Relaxed structures from a DFT study of Pb on Ge's site at the Lomer edge dislocation in Ge (Fd-3m)

They can include metastable forms and reference structures, such as a clean host or a free molecule. Learned potentials proposed many of the starting structures, and made any amorphous part.

The defect in the dipole's cell (Ge559Pb, charge -2), relaxed in r2SCAN:
560
Lattice="19.962 -20.1924 -2.0262 19.9653 20.1924 1.9898 0 0 16.0607" pbc="T T T"
Ge 20.062 -18.035 -0.017
Ge 22.164 -16.589 -0.02
Ge 18.191 -16.538 -0.011
Ge 20.5 -12.269 -0.016
Ge 24.512 -12.275 -0.022
Ge 16.591 -12.213 -0.014
Ge 12.659 -12.089 -0.011
Ge 26.578 -10.851 -0.024
Ge 10.644 -10.766 -0.01
Ge 14.665 -10.767 -0.013
Ge 18.565 -10.795 -0.015
Ge 22.511 -10.823 -0.019
Ge 8.649 -6.773 -0.008
Ge 12.648 -6.771 -0.012
Ge 16.527 -6.607 -0.013
Ge 20.405 -6.498 -0.016
Ge 24.434 -6.46 -0.021
Ge 28.545 -6.339 -0.003
Ge 32.669 -6.335 -0.009
Ge 10.648 -5.476 -0.01
Ge 6.784 -5.265 -0.007
Ge 14.514 -5.264 -0.012
Ge 18.368 -5.06 -0.015
Ge 22.344 -5.038 -0.019
Ge 26.399 -4.957 -0.019
Ge 34.818 -4.955 -0.03
Ge 9.405 -1.31 -0.009
Ge 11.898 -1.309 -0.01
Ge 5.641 -0.823 -0.004
Ge 15.66 -0.822 -0.014
Ge 1.617 -0.746 0
Ge 19.678 -0.75 -0.017
Ge 23.699 -0.694 -0.016
Ge 37.513 -0.69 -0.034
Ge 27.754 -0.512 0.005
Ge 33.453 -0.511 -0.002
Ge 30.607 -4.861 0.081
Ge 19.689 -19.442 1.989
Ge 22.346 -15.156 1.988
Ge 18.37 -15.125 1.996
Ge 20.407 -13.694 1.992
Ge 24.436 -13.74 1.985
Ge 16.522 -13.585 1.994
Ge 10.647 -9.428 1.998
Ge 14.667 -9.425 1.994
Ge 18.566 -9.4 1.993
Ge 22.51 -9.372 1.989
Ge 26.57 -9.362 1.992
Ge 30.608 -9.342 1.983
Ge 8.632 -8.105 2
Ge 12.66 -8.104 1.996
Ge 16.593 -7.98 1.994
Ge 20.499 -7.925 1.992
Ge 24.512 -7.924 1.988
Ge 28.574 -7.848 1.995
Ge 10.65 -4.173 1.998
Ge 6.873 -3.902 2
Ge 14.431 -3.901 1.996
Ge 18.184 -3.643 1.992
Ge 22.157 -3.608 1.988
Ge 26.254 -3.5 1.987
Ge 34.96 -3.495 1.977
Ge 30.606 -3.251 2.008
Ge 8.877 -2.598 1.999
Ge 12.424 -2.6 1.997
Ge 5.191 -2.219 2.002
Ge 16.112 -2.218 1.994
Ge 20.059 -2.152 1.99
Ge 24.064 -2.109 1.99
Ge 37.154 -2.108 1.971
Ge 28.219 -1.969 1.98
Ge 32.991 -1.969 1.974
Ge 8.282 1.97 2.002
Ge 13.02 1.97 1.996
Ge 4.116 2.112 2.008
Ge 17.177 2.113 1.989
Ge 21.184 2.157 1.989
Ge 25.121 2.237 1.997
Ge 36.088 2.238 1.988
Ge 28.832 2.602 1.98
Ge 32.378 2.6 1.978
Ge 10.65 3.241 1.999
Ge 6.31 3.496 2.003
Ge 14.987 3.501 1.993
Ge 19.086 3.61 1.991
Ge 23.053 3.656 1.991
Ge 26.822 3.901 1.983
Ge 34.386 3.901 1.978
Ge 30.606 4.175 1.981
Ge 8.627 7.823 2.001
Ge 12.668 7.825 1.996
Ge 16.742 7.922 1.991
Ge 20.753 7.927 1.987
Ge 24.662 7.98 1.984
Ge 28.595 8.102 1.982
Ge 10.648 9.334 1.999
Ge 14.678 9.346 1.995
Ge 18.743 9.374 1.989
Ge 22.688 9.4 1.985
Ge 26.589 9.424 1.983
Ge 24.736 13.585 1.984
Ge 16.824 13.739 1.993
Ge 20.858 13.699 1.988
Ge 22.897 15.134 1.986
Ge 18.918 15.159 1.989
Ge 20.058 -18.036 3.997
Ge 22.16 -16.591 3.994
Ge 18.181 -16.547 3.999
Ge 20.501 -12.267 3.998
Ge 24.509 -12.28 3.997
Ge 16.59 -12.213 4.002
Ge 12.659 -12.087 4.004
Ge 26.574 -10.859 3.996
Ge 10.644 -10.765 4.006
Ge 14.665 -10.766 4.002
Ge 18.565 -10.795 4
Ge 22.511 -10.822 3.996
Ge 8.649 -6.773 4.007
Ge 12.648 -6.771 4.004
Ge 16.528 -6.607 4.002
Ge 20.406 -6.497 3.998
Ge 24.436 -6.46 3.994
Ge 28.558 -6.315 3.991
Ge 32.657 -6.312 3.986
Ge 10.648 -5.476 4.006
Ge 6.784 -5.264 4.008
Ge 14.514 -5.264 4.003
Ge 18.369 -5.06 4
Ge 22.348 -5.038 3.996
Ge 26.403 -4.96 3.994
Ge 34.814 -4.958 3.983
Ge 30.607 -4.775 4.005
Ge 9.405 -1.31 4.006
Ge 11.898 -1.309 4.005
Ge 5.638 -0.823 4.011
Ge 15.663 -0.823 4.001
Ge 19.685 -0.751 3.997
Ge 1.609 -0.748 4.014
Ge 23.712 -0.697 3.997
Ge 37.5 -0.693 3.979
Ge 27.815 -0.555 3.989
Ge 33.394 -0.553 3.983
Ge 7.868 0.555 4.009
Ge 13.434 0.557 4.003
Ge 3.763 0.696 4.014
Ge 17.535 0.7 3.997
Ge 21.561 0.754 3.996
Ge 25.583 0.828 3.993
Ge 35.627 0.828 3.983
Ge 29.356 1.308 3.987
Ge 31.852 1.309 3.985
Ge 10.649 4.775 4.006
Ge 6.446 4.957 4.012
Ge 14.849 4.959 4.001
Ge 18.904 5.04 3.997
Ge 22.878 5.068 3.997
Ge 26.741 5.264 3.99
Ge 34.473 5.265 3.985
Ge 30.608 5.476 3.989
Ge 8.601 6.309 4.009
Ge 12.695 6.311 4.004
Ge 16.817 6.459 4
Ge 20.842 6.502 3.997
Ge 24.726 6.608 3.992
Ge 28.607 6.771 3.99
Ge 32.607 6.773 3.987
Ge 14.686 10.836 4.011
Ge 18.748 10.825 3.997
Ge 22.692 10.795 3.993
Ge 26.592 10.766 3.991
Ge 24.666 12.213 3.992
Ge 12.68 12.347 4.016
Ge 16.746 12.273 4
Ge 20.76 12.272 3.995
Ge 19.104 16.591 3.998
Ge 23.083 16.551 3.994
Ge 21.207 18.039 3.996
Ge 19.69 -19.442 6.004
Ge 22.343 -15.16 6.003
Ge 18.369 -15.125 6.003
Ge 20.406 -13.695 6.003
Ge 24.432 -13.745 6
Ge 16.521 -13.585 6.009
Ge 10.647 -9.427 6.013
Ge 14.667 -9.425 6.01
Ge 18.567 -9.399 6.008
Ge 22.511 -9.372 6.004
Ge 26.577 -9.352 5.998
Ge 30.608 -9.338 5.995
Ge 8.632 -8.105 6.015
Ge 12.66 -8.103 6.011
Ge 16.593 -7.98 6.009
Ge 20.5 -7.924 6.006
Ge 24.512 -7.923 6.002
Ge 28.585 -7.829 5.997
Ge 10.65 -4.173 6.013
Ge 6.872 -3.902 6.015
Ge 14.431 -3.9 6.011
Ge 18.186 -3.643 6.007
Ge 22.161 -3.608 6.003
Ge 26.263 -3.499 6
Ge 34.951 -3.495 5.99
Ge 30.606 -3.239 5.994
Ge 8.877 -2.598 6.014
Ge 12.424 -2.6 6.012
Ge 5.19 -2.22 6.018
Ge 16.114 -2.218 6.009
Ge 20.062 -2.153 6.005
Ge 24.07 -2.11 6.004
Ge 37.147 -2.11 5.986
Ge 28.231 -1.968 5.998
Ge 32.979 -1.968 5.991
Ge 8.281 1.97 6.016
Ge 13.021 1.97 6.01
Ge 4.114 2.111 6.022
Ge 17.18 2.112 6.003
Ge 21.188 2.156 6.003
Ge 25.136 2.222 5.999
Ge 36.072 2.223 5.99
Ge 28.83 2.598 5.996
Ge 32.38 2.596 5.994
Ge 10.65 3.24 6.013
Ge 6.309 3.495 6.018
Ge 14.989 3.499 6.008
Ge 19.09 3.608 6.004
Ge 23.063 3.647 6.001
Ge 26.823 3.9 5.997
Ge 34.385 3.901 5.993
Ge 30.605 4.17 5.995
Ge 8.627 7.821 6.017
Ge 12.668 7.823 6.013
Ge 16.745 7.918 6.009
Ge 20.752 7.929 6.002
Ge 24.662 7.98 5.999
Ge 28.595 8.104 5.997
Ge 10.648 9.332 6.016
Ge 14.681 9.339 6.015
Ge 18.743 9.375 6.005
Ge 22.689 9.4 6.001
Ge 26.589 9.425 5.999
Ge 24.736 13.585 5.999
Ge 16.823 13.739 6.008
Ge 20.856 13.699 6.003
Ge 22.895 15.133 6.001
Ge 18.914 15.158 6.005
Ge 20.061 -18.035 8.011
Ge 22.163 -16.59 8.01
Ge 18.19 -16.538 8.008
Ge 20.499 -12.27 8.013
Ge 24.509 -12.28 8.006
Ge 16.591 -12.213 8.016
Ge 12.659 -12.089 8.018
Ge 26.573 -10.859 8.001
Ge 10.644 -10.766 8.02
Ge 14.664 -10.767 8.017
Ge 18.565 -10.795 8.015
Ge 22.51 -10.824 8.01
Ge 8.649 -6.773 8.023
Ge 12.648 -6.771 8.019
Ge 16.528 -6.607 8.017
Ge 20.406 -6.497 8.013
Ge 24.435 -6.46 8.008
Ge 28.558 -6.314 8.003
Ge 32.657 -6.312 7.998
Ge 10.648 -5.476 8.021
Ge 6.784 -5.264 8.023
Ge 14.514 -5.264 8.018
Ge 18.369 -5.06 8.015
Ge 22.347 -5.038 8.011
Ge 26.403 -4.96 8.007
Ge 34.814 -4.958 7.996
Ge 30.607 -4.775 7.984
Ge 9.405 -1.31 8.021
Ge 11.898 -1.309 8.02
Ge 5.638 -0.823 8.026
Ge 15.663 -0.823 8.016
Ge 19.686 -0.751 8.012
Ge 1.609 -0.748 8.029
Ge 23.712 -0.697 8.011
Ge 37.501 -0.692 7.993
Ge 27.815 -0.555 8.006
Ge 33.394 -0.553 8
Ge 7.868 0.555 8.024
Ge 13.434 0.557 8.018
Ge 3.763 0.696 8.029
Ge 17.536 0.701 8.012
Ge 21.561 0.754 8.01
Ge 25.583 0.827 8.007
Ge 35.627 0.828 7.996
Ge 29.356 1.308 8.005
Ge 31.852 1.309 8.003
Ge 10.649 4.773 8.021
Ge 6.445 4.955 8.026
Ge 14.85 4.957 8.015
Ge 18.906 5.037 8.012
Ge 22.878 5.068 8.004
Ge 26.741 5.264 8.005
Ge 34.472 5.264 8
Ge 30.608 5.476 8
Ge 8.601 6.306 8.024
Ge 12.695 6.308 8.018
Ge 16.82 6.454 8.015
Ge 20.843 6.502 8.008
Ge 24.726 6.607 8.006
Ge 28.607 6.771 8.004
Ge 32.607 6.772 8
Ge 14.679 10.845 8.017
Ge 18.747 10.825 8.012
Ge 22.691 10.796 8.008
Ge 26.591 10.766 8.006
Ge 24.666 12.213 8.007
Ge 16.745 12.274 8.015
Ge 20.759 12.272 8.01
Ge 12.669 12.365 8.018
Ge 19.1 16.591 8.013
Ge 23.081 16.551 8.009
Ge 21.204 18.039 8.011
Ge 19.698 -19.441 10.019
Ge 22.346 -15.157 10.018
Ge 18.368 -15.127 10.021
Ge 20.406 -13.695 10.02
Ge 24.436 -13.74 10.016
Ge 16.522 -13.585 10.024
Ge 10.647 -9.428 10.028
Ge 14.667 -9.425 10.025
Ge 18.566 -9.4 10.022
Ge 22.51 -9.373 10.018
Ge 26.57 -9.362 10.005
Ge 30.608 -9.342 10.007
Ge 8.632 -8.105 10.03
Ge 12.66 -8.104 10.026
Ge 16.593 -7.98 10.024
Ge 20.499 -7.925 10.021
Ge 24.511 -7.924 10.016
Ge 28.574 -7.847 9.999
Ge 10.65 -4.173 10.029
Ge 6.873 -3.902 10.03
Ge 14.431 -3.9 10.026
Ge 18.184 -3.643 10.022
Ge 22.157 -3.608 10.018
Ge 26.253 -3.499 10.012
Ge 34.96 -3.495 10.003
Ge 30.605 -3.251 9.981
Ge 8.877 -2.598 10.029
Ge 12.424 -2.6 10.027
Ge 5.191 -2.219 10.033
Ge 16.112 -2.218 10.024
Ge 20.059 -2.152 10.021
Ge 24.064 -2.109 10.019
Ge 37.154 -2.108 10
Ge 28.219 -1.969 10.015
Ge 32.991 -1.969 10.009
Ge 8.282 1.97 10.032
Ge 13.02 1.97 10.026
Ge 4.116 2.112 10.037
Ge 17.178 2.112 10.018
Ge 21.184 2.157 10.017
Ge 25.121 2.237 10.002
Ge 36.087 2.238 9.992
Ge 28.833 2.602 10.012
Ge 32.378 2.6 10.01
Ge 10.65 3.24 10.029
Ge 6.31 3.495 10.034
Ge 14.987 3.5 10.023
Ge 19.087 3.609 10.021
Ge 23.054 3.655 10.011
Ge 26.822 3.9 10.012
Ge 34.386 3.901 10.007
Ge 30.606 4.175 10.008
Ge 8.626 7.821 10.029
Ge 12.668 7.823 10.025
Ge 16.746 7.917 10.019
Ge 20.754 7.926 10.016
Ge 24.662 7.98 10.014
Ge 28.595 8.102 10.012
Ge 10.647 9.332 10.026
Ge 14.682 9.338 10.02
Ge 18.744 9.373 10.019
Ge 22.689 9.399 10.015
Ge 26.589 9.424 10.013
Ge 24.736 13.585 10.014
Ge 16.823 13.739 10.022
Ge 20.856 13.699 10.018
Ge 22.895 15.133 10.016
Ge 18.914 15.158 10.02
Ge 30.607 -4.861 11.908
Ge 20.061 -18.034 12.027
Ge 22.163 -16.589 12.025
Ge 18.187 -16.542 12.029
Ge 20.5 -12.269 12.029
Ge 24.512 -12.275 12.024
Ge 16.591 -12.213 12.032
Ge 12.66 -12.089 12.034
Ge 26.578 -10.851 12.021
Ge 10.644 -10.766 12.036
Ge 14.665 -10.767 12.032
Ge 18.565 -10.795 12.03
Ge 22.511 -10.823 12.026
Ge 8.649 -6.773 12.038
Ge 12.648 -6.771 12.034
Ge 16.527 -6.608 12.032
Ge 20.405 -6.498 12.028
Ge 24.434 -6.46 12.023
Ge 28.545 -6.338 11.998
Ge 32.67 -6.336 11.993
Ge 10.648 -5.476 12.036
Ge 6.784 -5.265 12.038
Ge 14.514 -5.264 12.033
Ge 18.368 -5.06 12.03
Ge 22.344 -5.038 12.027
Ge 26.399 -4.957 12.019
Ge 34.818 -4.956 12.008
Ge 9.405 -1.31 12.037
Ge 11.898 -1.309 12.035
Ge 5.641 -0.823 12.041
Ge 15.66 -0.823 12.031
Ge 1.616 -0.746 12.043
Ge 19.678 -0.75 12.027
Ge 23.699 -0.694 12.024
Ge 37.513 -0.69 12.006
Ge 27.756 -0.512 11.991
Ge 33.454 -0.51 11.985
Ge 7.87 0.555 12.039
Ge 13.433 0.558 12.034
Ge 3.768 0.697 12.045
Ge 17.531 0.702 12.027
Ge 21.553 0.756 12.025
Ge 25.551 0.853 12.007
Ge 35.659 0.854 11.997
Ge 29.353 1.305 12.019
Ge 31.856 1.306 12.017
Ge 10.649 4.775 12.036
Ge 6.445 4.956 12.041
Ge 14.849 4.959 12.03
Ge 18.903 5.04 12.027
Ge 22.879 5.067 12.022
Ge 26.74 5.264 12.02
Ge 34.474 5.264 12.015
Ge 30.608 5.476 12.018
Ge 8.601 6.309 12.039
Ge 12.695 6.311 12.033
Ge 16.817 6.459 12.03
Ge 20.843 6.501 12.025
Ge 24.725 6.607 12.022
Ge 28.607 6.77 12.02
Ge 32.608 6.772 12.016
Ge 14.686 10.835 12.024
Ge 18.748 10.825 12.027
Ge 22.692 10.795 12.023
Ge 26.592 10.766 12.021
Ge 24.666 12.213 12.022
Ge 12.68 12.347 12.021
Ge 16.746 12.273 12.028
Ge 20.76 12.271 12.024
Ge 19.104 16.591 12.028
Ge 23.083 16.551 12.024
Ge 21.206 18.04 12.026
Ge 19.698 -19.44 14.035
Ge 22.346 -15.156 14.034
Ge 18.369 -15.127 14.038
Ge 20.406 -13.695 14.036
Ge 24.436 -13.74 14.031
Ge 16.522 -13.585 14.04
Ge 10.647 -9.428 14.043
Ge 14.667 -9.425 14.04
Ge 18.567 -9.399 14.038
Ge 22.511 -9.372 14.034
Ge 26.579 -9.349 14.029
Ge 30.608 -9.34 14.025
Ge 8.632 -8.105 14.045
Ge 12.66 -8.104 14.042
Ge 16.593 -7.98 14.039
Ge 20.5 -7.924 14.037
Ge 24.513 -7.922 14.032
Ge 28.589 -7.829 14.027
Ge 10.65 -4.173 14.044
Ge 6.876 -3.902 14.046
Ge 14.428 -3.901 14.041
Ge 18.176 -3.644 14.037
Ge 22.135 -3.608 14.033
Ge 26.202 -3.501 14.03
Ge 35.011 -3.497 14.02
Pb 30.603 -3.129 14.025
Ge 8.879 -2.598 14.044
Ge 12.423 -2.6 14.043
Ge 5.196 -2.219 14.048
Ge 16.107 -2.218 14.039
Ge 20.045 -2.151 14.036
Ge 24.032 -2.108 14.035
Ge 37.184 -2.108 14.016
Ge 28.046 -1.864 14.029
Ge 33.161 -1.865 14.021
Ge 8.282 1.971 14.047
Ge 13.019 1.97 14.041
Ge 17.177 2.114 14.034
Ge 21.184 2.158 14.033
Ge 25.126 2.233 14.03
Ge 36.082 2.234 14.021
Ge 28.831 2.599 14.026
Ge 32.379 2.598 14.025
Ge 10.65 3.241 14.044
Ge 6.31 3.496 14.049
Ge 14.987 3.501 14.039
Ge 19.086 3.61 14.036
Ge 23.057 3.652 14.032
Ge 26.822 3.9 14.028
Ge 34.386 3.901 14.023
Ge 30.606 4.173 14.025
Ge 8.627 7.823 14.046
Ge 12.668 7.825 14.041
Ge 16.742 7.922 14.037
Ge 20.753 7.927 14.032
Ge 24.661 7.98 14.029
Ge 28.595 8.102 14.027
Ge 10.647 9.334 14.043
Ge 14.677 9.346 14.04
Ge 18.743 9.374 14.035
Ge 22.688 9.4 14.031
Ge 26.588 9.424 14.029
Ge 24.736 13.585 14.029
Ge 16.825 13.738 14.037
Ge 20.858 13.699 14.033
Ge 22.897 15.133 14.031
Ge 18.918 15.158 14.035
Ge 4.116 2.113 14.053
Ge 13.433 0.558 16.049
Ge 17.531 0.702 16.043
Ge 21.552 0.756 16.042
Ge 35.658 0.853 16.043
Ge 29.352 1.305 16.034
Ge 31.856 1.306 16.032
Ge 14.849 4.959 16.046
Ge 18.903 5.04 16.043
Ge 22.879 5.067 16.04
Ge 26.74 5.264 16.036
Ge 34.474 5.264 16.031
Ge 30.608 5.476 16.033
Ge 12.695 6.312 16.049
Ge 16.817 6.459 16.046
Ge 20.843 6.501 16.041
Ge 24.725 6.607 16.037
Ge 28.607 6.77 16.035
Ge 32.608 6.772 16.031
Ge 14.677 10.848 16.048
Ge 18.747 10.826 16.043
Ge 22.691 10.795 16.039
Ge 26.591 10.766 16.036
Ge 24.666 12.213 16.037
Ge 16.744 12.275 16.045
Ge 20.759 12.272 16.04
Ge 12.666 12.365 16.049
Ge 19.126 16.591 16.043
Ge 23.092 16.55 16.04
Ge 21.22 18.041 16.041
Ge 7.87 0.556 16.055
Ge 3.768 0.697 16.061
Ge 25.551 0.853 16.054
Ge 10.649 4.776 16.052
Ge 6.446 4.957 16.057
Ge 8.601 6.309 16.054
